Calculated properties

* strontium and tungsten co-doped ZrO2, monoclinic P21/c polymorph, 3.12% and 3.12% of cation sites respectively, zero external stress, random alloy modelled by one Zr30SrWO64 SQS: r²SCAN+rVV10 average effective coordination number of Sr 6.8, mean bond length around Sr 2.375 Å, average effective coordination number of Zr 6.7, mean bond length around Zr 2.142 Å, average effective coordination number of W 6.3, mean bond length around W 1.974 Å
* missing zinc atom with 2 added H near the interface of amorphous HfO2 on amorphous InGaZn4O7, at a depth of 2.2 Å in amorphous InGaZn4O7 from interface 1: r2SCAN meta-GGA (remark: one site in one model; the defect moves or rebonds away from this site; includes a wider rearrangement of the stack; the passivant doesn't stay bonded at the defect; not checked against measurements) energy required to remove 2 H as free atoms, with E_F at the VBM of amorphous InGaZn4O7 9.97 eV
* F on O's site in amorphous In-Ga oxide (In:Ga = 1:2), at an O site originally bonded to Ga at 1.87 Å, Ga at 1.88 Å, Ga at 2.04 Å: HSE06 (relaxed in HSE06) (remark: a learned potential made the glass; not checked against measurements; one site in one model) ΔE_rxn of O vacancy filling (½F2 reference, charge 0 → +1, E_F = E_C, negative when favored) -4.44 eV, ΔE_rxn of O vacancy filling (½F2 reference, charge +2 → +1, E_F = E_C, negative when favored) -4.20 eV
* bare Co(0001), Cl atom (bonded to Mo, and to 2 Co of the surface; one of 2 alike) of intact adsorbed MoCl5, coverage 1.19 per nm²: RPBE ΔSCF on r²SCAN+rVV10 geometries (remark: its lab check passed, but had no case like this; at best metastable, as a reacted form is lower) Fermi-referenced Cl 2p3/2 XPS binding energy calibrated to a single measured peak 198.85 eV
* NbRhP (space group Pnma), geometry optimized at the r²SCAN level, axis convention b < a < c: HSE06 + Boltzmann transport with a constant relaxation time (remark: the same calculation in r2SCAN missed its lab check on Hall coefficients for a constant mean free path; a component's sign depends on the scattering that is assumed) normal Hall coefficient at 295 K (low field along a, negative for n-type conduction) 0.343 ×10⁻¹⁰ m³/C, ordinary Hall coefficient R_0 at 295 K in a weak field parallel to b (negative for electron-like carriers) -3.12 ×10⁻¹⁰ m³/C, normal Hall coefficient at 295 K in a weak magnetic field parallel to c (negative for n-type conduction) 0.225 ×10⁻¹⁰ m³/C, low-field ordinary Hall constant at 295 K, averaged over field directions (positive if hole-like) -0.849 ×10⁻¹⁰ m³/C
* diamond cubic Si (space group Fd-3m), Al on Si's site next to B on Si's site, charge -1, C3v symmetry, atom: the defect's Al, with 1 B and 3 Si as neighbours: r2SCAN meta-GGA (remark: a nearby empty level may soften the modes too much) Einstein wavenumber ν̃_E in the stiffest direction with the remaining atoms held fixed 312 cm^-1, middle principal Einstein frequency of the atom with the rest of the lattice held fixed 301 cm^-1, single-atom vibrational frequency in the softest direction with all other atoms frozen 286 cm^-1
* fluorine substituting for oxygen in amorphous indium gallium zinc oxide (In:Ga:Zn = 1:1:4), where the host O had one 1.82 Å bond to Ga and two bonds to Zn of 1.89 and 1.92 Å: HSE06 hybrid DFT (remark: a learned potential made the glass; not checked against measurements; one site in one model) ΔE_rxn of O vacancy filling (½F2 reference, charge 0 → +1, E_F = E_C, negative when favored) -4.34 eV, ΔE_rxn of O vacancy filling (½F2 reference, charge +2 → +1, E_F = E_C, negative when favored) -5.00 eV
* the gas-phase reaction AsMe2(NEt2) → AsMe2 + NEt2: ωB97M(2)//PBE0-D3(BJ) (remark: not checked against measurements) enthalpy of bond dissociation at 298 K 242.9 kJ/mol